| Compound | System | Functional | Remark | Result |
|---|---|---|---|---|
| a Si dangling bond (backed by two Si and one O) near the interface of Al2O3 on Si(001) | 0.6 Å into the Si from interface 2, the lower (001) face of Si against Al2O3, total charge 0, reaction: Si-H → H in one of that atom's back bonds | r2SCAN + transition-state theory with a kT/h prefactor | one path at one site in one model; the same calculation in HSE06 missed its lab check | lg(kf/s⁻¹), ZPE-corrected, at 125 °C -12.0; lg(kf/s⁻¹), ZPE-corrected, at 400 °C -1.6 |
| SiO2 on Si0.75Ge0.25(110) strained to Si | Si dangling bond (backed by three Si, a centre of the Pb family) near the interface, 0.7 Å into the Si0.75Ge0.25 from interface 2, total charge 0, reaction: Si• + HF → Si-F + H | LC-ωPBE + transition-state theory with a kT/h prefactor | one path at one site in one model; the released atom ends up bonded, not free; not checked against measurements | lg(kf/s⁻¹), ZPE-corrected, at 125 °C 0.9; lg(kf/s⁻¹), ZPE-corrected, at 400 °C 6.0; common logarithm of the zero-point-corrected back-reaction rate in s⁻¹ at 125 °C -1.9; common logarithm of the zero-point-corrected back-reaction rate in s⁻¹ at 400 °C 4.4 |
| an O vacancy near the interface of HfO2/SiO2 on Si(001) | 0.3 Å into the Si from interface 1, the upper (001) face of Si against SiO2, total charge 0, reaction: Si-Si + NH3 → Si-NH2 + H-Si | HSE06 + transition-state theory with a kT/h prefactor | one path at one site in one model; the molecule starts bonded to another atom; not checked against measurements | lg(kf/s⁻¹), ZPE-corrected, at 125 °C -33.7; lg(kf/s⁻¹), ZPE-corrected, at 400 °C -14.4 |
| an O vacancy near the interface of SiO2 on Si0.5Ge0.5(001) strained to Si | 0.9 Å into the Si0.5Ge0.5 from interface 1, total charge 0, reaction: Si-Si + HCl → Si-Cl + H-Si | RPBE + transition-state theory with a kT/h prefactor | one path at one site in one model; not checked against measurements | lg(kf/s⁻¹), ZPE-corrected, at 125 °C 6.6; lg(kf/s⁻¹), ZPE-corrected, at 400 °C 9.4; common logarithm of the zero-point-corrected back-reaction rate in s⁻¹ at 125 °C -6.3; common logarithm of the zero-point-corrected back-reaction rate in s⁻¹ at 400 °C 1.8 |
| regular Si-O bond near the interface of SiO2 on Ge(001) | 1.8 Å into the amorphous SiO2 from interface 1, total charge 0, reaction: Si-O + H2 → Si-H + H-O | RPBE + transition-state theory with a kT/h prefactor | one path at one site in one model; may include a change elsewhere in the stack; not checked against measurements | lg(kf/s⁻¹), ZPE-corrected, at 125 °C -18.4; lg(kf/s⁻¹), ZPE-corrected, at 400 °C -5.4; common logarithm of the zero-point-corrected back-reaction rate in s⁻¹ at 125 °C 0.0; common logarithm of the zero-point-corrected back-reaction rate in s⁻¹ at 400 °C 5.5 |
| SiO2/Si(001) | Si dangling bond (backed by three Si, a centre of the Pb family) near the interface, 0.9 Å into the Si from interface 1, total charge 0, reaction: Si-H + H2O → Si-OH + H2 | r2SCAN + transition-state theory with a kT/h prefactor | one path at one site in one model; the reactants have a lower arrangement; not checked against measurements | lg(kf/s⁻¹), ZPE-corrected, at 125 °C -1.6; lg(kf/s⁻¹), ZPE-corrected, at 400 °C 4.5 |
| Ge DB backed by three O atoms near the Ge(110)/GeO2 interface | 2.0 Å into the amorphous GeO2 from interface 2, total charge 0, reaction: Ge• + H2 → Ge-H + H | LC-ωPBE + transition-state theory with a kT/h prefactor | one path at one site in one model; not checked against measurements | lg(kf/s⁻¹), ZPE-corrected, at 125 °C 0.9; lg(kf/s⁻¹), ZPE-corrected, at 400 °C 6.0 |
| O-vacancy defect near the interface of an amorphous HfO2 film on amorphous SiO2 | 0.6 Å into the amorphous HfO2 from interface 2, total charge +2, reaction: H in the O vacancy + H on a nearby anion → the vacancy + H2 | HISS + transition-state theory with a kT/h prefactor | one path at one site in one model; may include a change elsewhere in the stack; the reactants have a lower arrangement; not checked against measurements | lg(kf/s⁻¹), ZPE-corrected, at 125 °C -3.9; lg(kf/s⁻¹), ZPE-corrected, at 400 °C 3.2 |
| In dangling bond (back-bonded to two P and one O) near the Al2O3/In-terminated InP(001) interface | 0.4 Å into the InP from interface 2, the lower cation-terminated (001) face of InP against Al2O3, total charge 0, reaction: In-H + H2O → In-OH + H2 | HSE06 + transition-state theory with a kT/h prefactor | one path at one site in one model; an end point may not be fully relaxed; not checked against measurements | lg(kf/s⁻¹), ZPE-corrected, at 125 °C 3.2; lg(kf/s⁻¹), ZPE-corrected, at 400 °C 7.4; common logarithm of the zero-point-corrected back-reaction rate in s⁻¹ at 125 °C -2.3; common logarithm of the zero-point-corrected back-reaction rate in s⁻¹ at 400 °C 4.1 |
| a regular Si-O bond near the interface of orthorhombic Hf0.5Zr0.5O2(100) on amorphous SiO2 | 0.1 Å into the amorphous SiO2 from interface 2, total charge 0, reaction: among the atoms of Si-O + H2, a step that breaks Si-O and H-H and forms Zr-O, Si-H and O-H | HSE06 + transition-state theory with a kT/h prefactor | one path at one site in one model; a more direct path may be much lower; not checked against measurements | lg(kf/s⁻¹), ZPE-corrected, at 125 °C -22.9; lg(kf/s⁻¹), ZPE-corrected, at 400 °C -8.1; common logarithm of the zero-point-corrected back-reaction rate in s⁻¹ at 125 °C 3.0; common logarithm of the zero-point-corrected back-reaction rate in s⁻¹ at 400 °C 7.3 |
| O-vacancy defect near the interface of an amorphous Al2O3 film on amorphous SiO2 | 2.1 Å into the amorphous Al2O3 from interface 1, total charge +2, reaction: H in the O vacancy + H on a nearby anion → the vacancy + H2 | HSE06 + transition-state theory with a kT/h prefactor | one path at one site in one model; an end point may not be fully relaxed; may include a change elsewhere in the stack; the path dips below its start; the reactants have a lower arrangement; not checked against measurements | lg(kf/s⁻¹), ZPE-corrected, at 125 °C 2.5; lg(kf/s⁻¹), ZPE-corrected, at 400 °C 7.0 |
| an O vacancy near the interface of SiO2 on relaxed Si0.25Ge0.75(001) | 0.1 Å into the Si0.25Ge0.75 from interface 1, total charge 0, reaction: Si-Si + HF → Si-F + H-Si | RPBE + transition-state theory with a kT/h prefactor | one path at one site in one model; an end point may not be fully relaxed; the path dips below its start; not checked against measurements | lg(kf/s⁻¹), ZPE-corrected, at 125 °C -6.3; lg(kf/s⁻¹), ZPE-corrected, at 400 °C 1.8 |